Computed values

compound & space group & method & distance to the next valence band [eV] \\
\hline
K2ZnSn & No. 63 & DFT-r2SCAN & 0.59 \\
RbGeF5 & No. 123 & DFT-r2SCAN & 0.52 \\
monoclinic cesium tin trichloride & - & r2SCAN+rVV10 & 0.00 \\
lanthanum(III) sulfate (La2(SO4)3) & No. 15 & DFT-r2SCAN & 0.00 \\